At the r2SCANh level, Bi6O3GeS5 (Cm) (dopants on nearby sites) (remark: doubtful: it includes the strain energy of another functional's geometry) shows an interaction energy of the pair (negative for attraction) of -1.235 eV. According to HSE06 hybrid DFT, Sc25Cd2N27 (Immm) (close pair) (remark: doubtful: it includes the strain energy of another functional's geometry) has an interaction energy of the pair (negative for attraction) of 0.064 eV. At the PBEsol+U level, Zn6AgTi7O21 (R3) (far configuration) (remark: doubtful: it includes the strain energy of another functional's geometry) shows an interaction energy of the pair (negative for attraction) of -0.139 eV. According to PET-OMat-S (machine-learned potential), Mg7PdC4 (Amm2) (middle pair) has an interaction energy of the pair (negative for attraction) of -0.569 eV. At the DFT-LDA level, Ga7SeN8 (Cm) (middle pair) (remark: doubtful: it includes the strain energy of another functional's geometry) shows an interaction energy of the pair (negative for attraction) of -1.227 eV. At the r2SCAN meta-GGA level, Si6Ge5S (P3m1) (far configuration) (remark: doubtful) shows an interaction energy of the pair (negative for attraction) of 0.148 eV. At the MS-B86bl level, Be13AsTe12 (P1) (far configuration) (remark: doubtful: it includes the strain energy of another functional's geometry) shows an interaction energy of the pair (negative for attraction) of 0.033 eV. At the r2SCAN meta-GGA level, Sr7TaO8 (Fmm2) (close pair) (remark: doubtful: it includes the strain energy of another functional's geometry) shows an interaction energy of the pair (negative for attraction) of -1.512 eV. At the r2SCAN+rVV10 level, Cu10In5B5As2S18 (P1) (far configuration) shows an interaction energy of the pair (negative for attraction) of 0.027 eV. According to r2SCAN meta-GGA, Y11ScPd2Ni2 (Pm) (far configuration) has an interaction energy of the pair (negative for attraction) of -0.105 eV. At the vdW-DF-cx level, La8SiSb5Bi2 (Fmmm) (middle pair) (remark: doubtful: it includes the strain energy of another functional's geometry) shows an interaction energy of the pair (negative for attraction) of 0.012 eV. At the DFT (PBEsol) level, Zn2Pt19Ag15 (Cm) (far configuration) (remark: doubtful: the cell, or its vacuum, may be too small for this result) shows an interaction energy of the pair (negative for attraction) of -0.135 eV. At the DFT-LDA level, Ni11AsSi4 (P4/mmm) (middle pair) (remark: doubtful: it includes the strain energy of another functional's geometry) shows an interaction energy of the pair (negative for attraction) of 0.287 eV. According to r2SCAN meta-GGA, Mg11AuZn2Ga2 (P1) (middle pair) (remark: doubtful: the cell, or its vacuum, may be too small for this result) has an interaction energy of the pair (negative for attraction) of -0.198 eV. At the HSE06 hybrid DFT level, Al16P10SiAs5 (P1) (middle pair) (remark: doubtful: it includes the strain energy of another functional's geometry) shows an interaction energy of the pair (negative for attraction) of -0.225 eV. At the N12 level, VIn15 (C2) (far configuration) (remark: doubtful: it includes the strain energy of another functional's geometry) shows an interaction energy of the pair (negative for attraction) of -0.223 eV. At the r2SCAN+D3(BJ) level, Ag11AuSn4 (Pm) (dopants on nearby sites) (remark: doubtful: it includes the strain energy of another functional's geometry) shows an interaction energy of the pair (negative for attraction) of 0.047 eV. At the optPBE-vdW level, Sr9YAg4Zn2 (P1) (dopants on nearby sites) (remark: doubtful: it includes the strain energy of another functional's geometry) shows an interaction energy of the pair (negative for attraction) of -0.285 eV. According to r2SCANh, ordered Zn0.9375Cd0.0625S0.625Te0.375 (P3m1) (far configuration) (remark: doubtful: it includes the strain energy of another functional's geometry) has an interaction energy of the pair (negative for attraction) of -0.046 eV. At the DFT-LDA level, Sc4CdGa11 (Ama2) (far configuration) (remark: doubtful: it includes the strain energy of another functional's geometry) shows an interaction energy of the pair (negative for attraction) of 0.051 eV. At the optB88-vdW level, Hg2Sb12Se7Te14 (R3) (far configuration) (remark: doubtful: it includes the strain energy of another functional's geometry) shows an interaction energy of the pair (negative for attraction) of 0.005 eV. According to SevenNet-0 (machine-learned potential), Ta2Nb5MoAsP7 (Cm) (middle pair) has an interaction energy of the pair (negative for attraction) of 0.008 eV. According to PET-OMat-S (machine-learned potential), BGe5N8 (Cc) (middle pair) (remark: doubtful: the cell, or its vacuum, may be too small for this result) has an interaction energy of the pair (negative for attraction) of 0.045 eV. At the DFT (PBEsol) level, Sn3Ge6Si14P (P1) (far configuration) (remark: doubtful) shows an interaction energy of the pair (negative for attraction) of 0.645 eV.